Calculated properties

At the r²SCAN+rVV10 level, Cs<sub>2</sub>HfBr<sub>4</sub>Cl<sub>2</sub> (C2/m, No. 12) shows a barycentre of the filled part of the Cl 3p band referenced to the valence band edge E<sub>v</sub> of -1.85 eV.
At the r²SCAN+rVV10 level, FrGdCdSe<sub>3</sub> (Cmcm, No. 63) shows a barycentre of the filled part of the Se 4p band referenced to the valence band edge E<sub>v</sub> of -1.54 eV.
At the r²SCAN level, FeTh8S17 (C2/m) shows a barycentre of the filled part of the S 3p band referenced to the valence band edge E<sub>v</sub> of -3.21 eV.
According to r²SCAN+rVV10, GdICl<sub>2</sub> (C2/m, No. 12) has a barycentre of the filled part of the Cl 3p band referenced to the valence band edge E<sub>v</sub> of -2.28 eV.
At the r²SCAN+rVV10 level, Cs2SrUSe4 (P2/m) shows a barycentre of the filled part of the Se 4p band referenced to the valence band edge E<sub>v</sub> of -2.19 eV.
At the r²SCAN+rVV10 level, LaAuTeS (Pbcm, No. 57) shows a barycentre of the filled part of the Te 5s band referenced to the valence band edge E<sub>v</sub> of -11.38 eV, a Te 5p orbital occupancy per atom of 4.4, a barycentre of the filled part of the Te 5p band referenced to the valence band edge E<sub>v</sub> of -2.88 eV, a S 3p orbital occupancy per atom of 4.7 and a barycentre of the filled part of the S 3p band referenced to the valence band edge E<sub>v</sub> of -3.11 eV.
At the r²SCAN+rVV10 level, GdH<sub>2</sub>Cl (R-3m, No. 166) shows a barycentre of the filled part of the Cl 3p band referenced to the valence band edge E<sub>v</sub> of -3.94 eV.
At the r²SCAN+rVV10 level, Cs<sub>2</sub>Tl<sub>2</sub>SnBr<sub>6</sub> (C2/m, No. 12) shows a barycentre of the filled part of the Sn 5s band referenced to the valence band edge E<sub>v</sub> of -4.89 eV, a Sn 5p orbital occupancy per atom of 1.4, a Br 4p orbital occupancy per atom of 5.5 and a barycentre of the filled part of the Br 4p band referenced to the valence band edge E<sub>v</sub> of -2.00 eV.
According to r²SCAN+rVV10, CsMgSbTe3 (Cmc21) has a barycentre of the filled part of the Te 5s band referenced to the valence band edge E<sub>v</sub> of -10.60 eV, a Te 5p orbital occupancy per atom of 4.8 and a barycentre of the filled part of the Te 5p band referenced to the valence band edge E<sub>v</sub> of -1.98 eV.
According to r²SCAN, AgIn<sub>2</sub>S<sub>3</sub>Cl (R-3m, No. 166) has a barycentre of the filled part of the S 3p band referenced to the valence band edge E<sub>v</sub> of -2.40 eV, a Cl 3p orbital occupancy per atom of 5.4 and a barycentre of the filled part of the Cl 3p band referenced to the valence band edge E<sub>v</sub> of -3.42 eV.
According to r²SCAN+rVV10, K<sub>2</sub>CdPuS<sub>4</sub> (P2/m, No. 10) has a barycentre of the filled part of the Pu 5f band referenced to the valence band edge E<sub>v</sub> of -1.35 eV, a S 3p orbital occupancy per atom of 4.9 and a barycentre of the filled part of the S 3p band referenced to the valence band edge E<sub>v</sub> of -1.89 eV.
At the r²SCAN+rVV10 level, NaTlIBr (R3m) shows a barycentre of the filled part of the Br 4p band referenced to the valence band edge E<sub>v</sub> of -1.83 eV.
According to r²SCAN+rVV10, Cs<sub>2</sub>NbI<sub>4</sub>Cl<sub>2</sub> (I4/mmm, No. 139) has a barycentre of the filled part of the Cl 3p band referenced to the valence band edge E<sub>v</sub> of -3.82 eV.
According to r²SCAN+rVV10, CoIn<sub>2</sub>Se<sub>4</sub> (I-4, No. 82) has a barycentre of the filled part of the Se 4p band referenced to the valence band edge E<sub>v</sub> of -2.42 eV.
According to r²SCAN+rVV10, Bi<sub>2</sub>MnSe<sub>4</sub> (Fd-3m, No. 227) has a barycentre of the filled part of the Se 4p band referenced to the valence band edge E<sub>v</sub> of -2.17 eV.
At the r²SCAN+U+rVV10 level, Sr<sub>2</sub>MnSnCl<sub>8</sub> (P2/m, No. 10) shows a barycentre of the filled part of the Cl 3p band referenced to the valence band edge E<sub>v</sub> of -2.44 eV.
At the r²SCAN+rVV10 level, CsTlCu<sub>2</sub>Se<sub>2</sub> (Cmcm, No. 63) shows a barycentre of the filled part of the Cu 3d band referenced to the valence band edge E<sub>v</sub> of -2.14 eV, a Se 4p orbital occupancy per atom of 4.8 and a barycentre of the filled part of the Se 4p band referenced to the valence band edge E<sub>v</sub> of -2.21 eV.
At the r²SCAN+rVV10 level, Ba9As4S15 (R3m) shows a barycentre of the filled part of the S 3p band referenced to the valence band edge E<sub>v</sub> of -1.69 eV.
According to r²SCAN+rVV10, Pt<sub>2</sub>SnSe<sub>6</sub> (C2/m, No. 12) has a barycentre of the filled part of the Se 4p band referenced to the valence band edge E<sub>v</sub> of -3.17 eV.
According to r²SCAN+rVV10, Na2YbCdSb2 (Pmc21) has a barycentre of the filled part of the Sb 5s band referenced to the valence band edge E<sub>v</sub> of -9.77 eV, a Sb 5p orbital occupancy per atom of 4.3 and a barycentre of the filled part of the Sb 5p band referenced to the valence band edge E<sub>v</sub> of -2.72 eV.
At the r²SCAN+rVV10 level, ordered K<sub>1.5</sub>Na<sub>0.5</sub>InBr<sub>3</sub> (C2/m, No. 12) shows a barycentre of the filled part of the Br 4p band referenced to the valence band edge E<sub>v</sub> of -2.18 eV.
At the r²SCAN+rVV10 level, CaPb<sub>3</sub>I<sub>2</sub>Br<sub>6</sub> (C2/m, No. 12) shows a barycentre of the filled part of the Br 4p band referenced to the valence band edge E<sub>v</sub> of -1.86 eV.
At the r²SCAN+rVV10 level, Rb3Ba2US6 (C2/m) shows a barycentre of the filled part of the U 5f band referenced to the valence band edge E<sub>v</sub> of -0.79 eV, a S 3p orbital occupancy per atom of 5.0 and a barycentre of the filled part of the S 3p band referenced to the valence band edge E<sub>v</sub> of -1.56 eV.
According to r²SCAN+rVV10, K<sub>3</sub>Hg<sub>2</sub>PaSe<sub>6</sub> (C2/m, No. 12) has a barycentre of the filled part of the Pa 5f band referenced to the valence band edge E<sub>v</sub> of -0.87 eV, a Se 4p orbital occupancy per atom of 4.8 and a barycentre of the filled part of the Se 4p band referenced to the valence band edge E<sub>v</sub> of -1.54 eV.